DFT results

At the HSE06 level, silicon-site beryllium next to silicon-site vanadium in 4H-SiC [P6$_3$mc] (4H polytype, charge 0, spin 1/2, on the hexagonal site of Si and the quasi-cubic site of Si, about C1 symmetry, nucleus: Si with 4 C at 1.86 to 1.90 Å, 1.86 Å from the atom with the most spin, the 3rd highest in isotropic coupling's size of 3 such) (remark: the isotropic part lacks core polarization) shows a principal ²⁹Si hyperfine value (smallest in size) of 23.9 MHz, a principal ²⁹Si hyperfine value (middle in size) of 24.1 MHz and a principal ²⁹Si hyperfine value (largest in size) of 25.5 MHz.

At the HSE06 level, silicon-site hafnium next to the copper interstitial in α-quartz SiO$_2$ [P3$_2$21] (charge 0, spin 1/2, about C1 symmetry, nucleus: Si with 4 O at 1.59 to 1.62 Å, 4.72 Å from the atom with the most spin) (remark: this charge is never the stable one; the isotropic part lacks core polarization) shows a principal ²⁹Si hyperfine value (smallest in size) of -6.78 MHz, a principal ²⁹Si hyperfine value (middle in size) of -6.94 MHz and a principal ²⁹Si hyperfine value (largest in size) of -7.90 MHz.

According to HSE06, zirconium-site aluminum next to hafnium-site silicon in ordered Hf$_{0.5}$Zr$_{0.5}$O$_2$ [Pc] (polar orthorhombic phase, Hf and Zr in alternate (001) planes, charge 0, spin 1/2, about C1 symmetry, nucleus: Si with 6 O at 1.74 to 1.86 Å, part of the defect, 1.79 Å from the atom with the most spin) (remark: a lower, rearranged state exists; the isotropic part lacks core polarization) has a principal ²⁹Si hyperfine value (smallest in size) of 30.2 MHz, a principal ²⁹Si hyperfine value (middle in size) of 31.6 MHz and a principal ²⁹Si hyperfine value (largest in size) of 32.2 MHz.

At the HSE06 level, silicon-site aluminum next to silicon-site hafnium in beta-Si$_3$N$_4$ (charge 0, spin 1/2, about Cs symmetry, nucleus: Si with 4 N at 1.69 to 1.76 Å, 3.63 Å from the atom with the most spin, mean of 2 alike) (remark: the isotropic part lacks core polarization) shows a principal ²⁹Si hyperfine value (smallest in size) of 3.43 MHz, a principal ²⁹Si hyperfine value (middle in size) of 4.05 MHz and a principal ²⁹Si hyperfine value (largest in size) of 4.53 MHz.

At the HSE06 level, silicon-site phosphorus next to zirconium-site yttrium in zircon (ZrSiO$_4$) (charge +1, spin 1/2, about Cs symmetry, nucleus: Si with 4 O at 1.59 to 1.69 Å, 1.69 Å from the atom with the most spin) (remark: the isotropic part lacks core polarization) shows a principal ²⁹Si hyperfine value (smallest in size) of 25.8 MHz, a principal ²⁹Si hyperfine value (middle in size) of 27.8 MHz and a principal ²⁹Si hyperfine value (largest in size) of 29.9 MHz.

According to HSE06, silicon-site phosphorus next to silicon-site phosphorus in sinoite (Si$_2$N$_2$O) (charge +1, spin 1/2, about C1 symmetry, nucleus: Si with 1 O at 1.61 Å and 3 N at 1.71 to 1.75 Å, 3.01 Å from the atom with the most spin) (remark: this charge is never the stable one; the isotropic part lacks core polarization) has a principal ²⁹Si hyperfine value (smallest in size) of -14.6 MHz, a principal ²⁹Si hyperfine value (middle in size) of -15.0 MHz and a principal ²⁹Si hyperfine value (largest in size) of -19.8 MHz.

At the HSE06 level, aluminum-site silicon next to a nitrogen interstitial in AlN (charge -1, spin 1/2, about C1 symmetry, nucleus: Si with 4 N at 1.71 to 1.85 Å, part of the defect and with the most spin) (remark: this charge is never the stable one; the isotropic part lacks core polarization) shows a principal ²⁹Si hyperfine value (smallest in size) of -305 MHz, a principal ²⁹Si hyperfine value (middle in size) of -305 MHz and a principal ²⁹Si hyperfine value (largest in size) of -393 MHz.

According to HSE06, Au on Si's site next to interstitial Fe in diamond cubic Si [Fd-3m] (charge -1, spin 2, about Cs symmetry, nucleus: Si with 4 Si at 2.36 Å, 6.05 Å from the atom with the most spin, mean of 2 alike) (remark: the ground state is unsure; the isotropic part lacks core polarization) has a principal ²⁹Si hyperfine value (smallest in size) of -4.57 MHz, a principal ²⁹Si hyperfine value (middle in size) of -4.68 MHz and a principal ²⁹Si hyperfine value (largest in size) of -6.42 MHz.

At the HSE06 level, oxygen-site fluorine next to the hydrogen interstitial in HfSiO$_4$ [I4$_1$/amd] (charge -1, spin 1/2, about C1 symmetry, nucleus: Si with 1 H at 1.47 Å, 3 O at 1.65 to 1.67 Å and 1 F at 1.98 Å, 3.59 Å from the atom with the most spin) (remark: this charge is never the stable one; the isotropic part lacks core polarization) shows a principal ²⁹Si hyperfine value (smallest in size) of -121 MHz, a principal ²⁹Si hyperfine value (middle in size) of -121 MHz and a principal ²⁹Si hyperfine value (largest in size) of -130 MHz.

At the HSE06 level, interstitial W in zinc-blende SiGe [F-43m] (an ordered alloy, charge +1, spin 1/2, about C3v symmetry, nucleus: Si with 4 Ge at 2.39 to 2.40 Å, 4.62 Å from the atom with the most spin, mean of 3 alike) (remark: sensitive to the k-mesh; the isotropic part lacks core polarization) shows a principal ²⁹Si hyperfine value (smallest in size) of -5.52 MHz, a principal ²⁹Si hyperfine value (middle in size) of -5.53 MHz and a principal ²⁹Si hyperfine value (largest in size) of -6.57 MHz.